Simulation summary

## LaY₃Au₂ in No. 26
r2SCAN results
electrons per atom (filled shells, La 5d): 2.4
band centre from the Fermi level (filled shells, La 5d): -1.53 eV
electrons per atom (filled shells, La 4f): 0.1
band centre from the Fermi level (filled shells, La 4f): -1.55 eV
electrons per atom (filled shells, Y 4d): 2.1
band centre from the Fermi level (filled shells, Y 4d): -1.63 eV

## C₁₄H₁₂N₂O₈ in No. 2
r2SCAN+rVV10 results
electrons per atom (filled shells, C 2p): 2.5
band centre from the valence band top (filled shells, C 2p): -5.47 eV
electrons per atom (filled shells, H 1s): 0.6
band centre from the valence band top (filled shells, H 1s): -6.70 eV
electrons per atom (filled shells, O 2p): 4.7
band centre from the valence band top (filled shells, O 2p): -3.32 eV

## Sc₃HfPt₂ in No. 26
r2SCAN results
electrons per atom (filled shells, Sc 3d): 1.9
band centre from the Fermi level (filled shells, Sc 3d): -1.95 eV
electrons per atom (filled shells, Hf 5d): 3.0
band centre from the Fermi level (filled shells, Hf 5d): -2.20 eV
electrons per atom (filled shells, Pt 5d): 8.9
band centre from the Fermi level (filled shells, Pt 5d): -3.99 eV

## LiBaLuO3 in Cmcm
r2SCAN results
electrons per atom (filled shells, O 2p): 5.2
band centre from the valence band top (filled shells, O 2p): -1.70 eV

## BaRhCuZn in R3m
r2SCAN results
electrons per atom (filled shells, Ba 5p): 6.0
band centre from the Fermi level (filled shells, Ba 5p): -13.88 eV
electrons per atom (filled shells, Rh 4d): 8.9
band centre from the Fermi level (filled shells, Rh 4d): -1.98 eV
electrons per atom (filled shells, Cu 3d): 9.8
band centre from the Fermi level (filled shells, Cu 3d): -3.00 eV

## YFe₂GeC in No. 63
r2SCAN results
electrons per atom (filled shells, Y 4d): 2.1
electrons per atom (filled shells, Fe 3d): 6.7
band centre from the Fermi level (filled shells, Fe 3d): -2.81 eV
electrons per atom (filled shells, Ge 4s): 1.4
band centre from the Fermi level (filled shells, Ge 4s): -9.69 eV
electrons per atom (filled shells, Ge 4p): 3.2

## In₃Sn in No. 225
r2SCAN results
electrons per atom (filled shells, In 5s): 1.4
band centre from the Fermi level (filled shells, In 5s): -4.43 eV
electrons per atom (filled shells, In 5p): 1.6
band centre from the Fermi level (filled shells, In 5p): -3.79 eV
electrons per atom (filled shells, Sn 5s): 1.6
band centre from the Fermi level (filled shells, Sn 5s): -6.45 eV

## C₁₆H₁₂FNO₅S in No. 2
r2SCAN+rVV10 results
electrons per atom (filled shells, C 2p): 2.7
band centre from the valence band top (filled shells, C 2p): -4.66 eV
electrons per atom (filled shells, H 1s): 0.7
band centre from the valence band top (filled shells, H 1s): -5.24 eV
electrons per atom (filled shells, O 2p): 4.6
band centre from the valence band top (filled shells, O 2p): -3.98 eV

## CsDyS₂ in No. 194
r2SCAN+rVV10 results
electrons per atom (filled shells, Cs 5p): 5.9
band centre from the valence band top (filled shells, Cs 5p): -7.93 eV
electrons per atom (filled shells, Dy 5d): 1.8
electrons per atom (filled shells, S 3p): 4.9
band centre from the valence band top (filled shells, S 3p): -1.36 eV

## C₆H₇ClO₃ in No. 62
r2SCAN+rVV10 results
electrons per atom (filled shells, C 2p): 2.5
band centre from the valence band top (filled shells, C 2p): -5.35 eV
electrons per atom (filled shells, H 1s): 0.6
band centre from the valence band top (filled shells, H 1s): -5.75 eV
electrons per atom (filled shells, O 2p): 4.3
band centre from the valence band top (filled shells, O 2p): -5.25 eV

## RhGe₁₃Si₁₇P in No. 1
r2SCAN results
electrons per atom (filled shells, Rh 4d): 8.4
band centre from the Fermi level (filled shells, Rh 4d): -3.18 eV
electrons per atom (filled shells, Ge 4s): 1.3
band centre from the Fermi level (filled shells, Ge 4s): -9.66 eV
electrons per atom (filled shells, Ge 4p): 2.7
band centre from the Fermi level (filled shells, Ge 4p): -4.09 eV

## Na2ZnO2 in P21/c
r2SCAN results
electrons per atom (filled shells, Zn 3d): 9.9
band centre from the valence band top (filled shells, Zn 3d): -4.71 eV
electrons per atom (filled shells, O 2p): 5.4
band centre from the valence band top (filled shells, O 2p): -1.70 eV

## La6BiAs4 in Cmcm
r2SCAN+rVV10 results
electrons per atom (filled shells, La 5d): 2.0
electrons per atom (filled shells, La 4f): 0.1
band centre from the Fermi level (filled shells, La 4f): -2.05 eV
electrons per atom (filled shells, Bi 6s): 1.6
band centre from the Fermi level (filled shells, Bi 6s): -10.87 eV
electrons per atom (filled shells, Bi 6p): 3.8

## Ba₃Cu₃Sc₄O₁₂ in No. 140
r2SCAN+U results
electrons per atom (filled shells, Ba 5p): 5.9
band centre from the valence band top (filled shells, Ba 5p): -11.42 eV
electrons per atom (filled shells, Cu 3d): 9.3
band centre from the valence band top (filled shells, Cu 3d): -4.06 eV
electrons per atom (filled shells, Sc 3d): 1.3
band centre from the valence band top (filled shells, Sc 3d): -2.80 eV

## In₂NbCl₄F₂ in No. 12
r2SCAN+rVV10 results
electrons per atom (filled shells, Cl 3p): 5.4
band centre from the valence band top (filled shells, Cl 3p): -4.03 eV
electrons per atom (filled shells, F 2p): 5.5
band centre from the valence band top (filled shells, F 2p): -6.20 eV

## Mo₄Rh₅Zn in No. 123
r2SCAN results
electrons per atom (filled shells, Mo 4d): 5.1
band centre from the Fermi level (filled shells, Mo 4d): -2.80 eV
electrons per atom (filled shells, Rh 4d): 8.2
band centre from the Fermi level (filled shells, Rh 4d): -3.04 eV
electrons per atom (filled shells, Zn 3d): 10
band centre from the Fermi level (filled shells, Zn 3d): -7.14 eV

## HfFeIrSn in No. 216
r2SCAN results
electrons per atom (filled shells, Hf 5d): 3.1
band centre from the Fermi level (filled shells, Hf 5d): -3.02 eV
electrons per atom (filled shells, Fe 3d): 7.0
band centre from the Fermi level (filled shells, Fe 3d): -1.71 eV
electrons per atom (filled shells, Ir 5d): 8.1
band centre from the Fermi level (filled shells, Ir 5d): -3.30 eV

## C20H12FeN8Pd in P-1
r2SCAN+rVV10 results
electrons per atom (filled shells, N 2p): 3.3
band centre from the valence band top (filled shells, N 2p): -4.88 eV
electrons per atom (filled shells, H 1s): 0.7
band centre from the valence band top (filled shells, H 1s): -6.85 eV

## YScAu in No. 189
r2SCAN results
electrons per atom (filled shells, Y 4d): 2.1
band centre from the Fermi level (filled shells, Y 4d): -1.80 eV
electrons per atom (filled shells, Sc 3d): 1.9
band centre from the Fermi level (filled shells, Sc 3d): -1.61 eV
electrons per atom (filled shells, Au 5d): 9.5
band centre from the Fermi level (filled shells, Au 5d): -5.25 eV

## Ac2HgF8 in C2/m
r2SCAN results
electrons per atom (filled shells, F 2p): 5.6
band centre from the valence band top (filled shells, F 2p): -1.80 eV

## Sr₈MgIn₂ in No. 71
r2SCAN results
electrons per atom (filled shells, In 5s): 1.7
band centre from the Fermi level (filled shells, In 5s): -5.07 eV
electrons per atom (filled shells, In 5p): 3.8
band centre from the Fermi level (filled shells, In 5p): -0.99 eV

## AcO(OH) in No. 4
r2SCAN results
electrons per atom (filled shells, Ac 6d): 1.1
band centre from the valence band top (filled shells, Ac 6d): -1.72 eV
electrons per atom (filled shells, Ac 5f): 0.4
band centre from the valence band top (filled shells, Ac 5f): -1.28 eV
electrons per atom (filled shells, O 2p): 4.8
band centre from the valence band top (filled shells, O 2p): -1.66 eV

## As₂O₂Cl₆ in No. 14
r2SCAN+rVV10 results
electrons per atom (filled shells, Cl 3p): 5.2
band centre from the valence band top (filled shells, Cl 3p): -1.48 eV

## Cs4AmO4 in C2/m
r2SCAN results
electrons per atom (filled shells, Cs 5p): 5.9
band centre from the valence band top (filled shells, Cs 5p): -9.83 eV
electrons per atom (filled shells, Am 6d): 1.4
band centre from the valence band top (filled shells, Am 6d): -3.21 eV
electrons per atom (filled shells, Am 5f): 5.9
band centre from the valence band top (filled shells, Am 5f): -1.52 eV